Calculated properties

With r2SCAN on HSE06 geometries, we obtain for interstitial Si in diamond cubic Si (space group Fd-3m) (charge -1, spin 1/2, about C2v symmetry, nucleus: Si with 4 Si at 2.36 Å, 5.37 Å from the atom with the most spin, mean of 4 alike) (remark: probably depends on the cell's size; sensitive to the k-mesh; the isotropic part lacks core polarization) an isotropic part of the ²⁹Si hyperfine tensor of -7.10 MHz and an anisotropic ²⁹Si hyperfine constant b (A∥ = a + 2b) of -0.24 MHz. With DD-PBE0 on HSE06 geometries, we obtain for the As_{Si}-N_{i} associate in 4H-SiC (space group P63mc, hexagonal) (4H polytype, charge +1, spin 1/2, on the quasi-cubic site of Si, about C1 symmetry, nucleus: Si with 4 C at 1.80 to 1.88 Å, 1.8 Å from the atom with the most spin) (remark: the isotropic part lacks core polarization) an isotropic part of the ²⁹Si hyperfine tensor of 28.8 MHz and an anisotropic ²⁹Si hyperfine constant b (A∥ = a + 2b) of 0.94 MHz.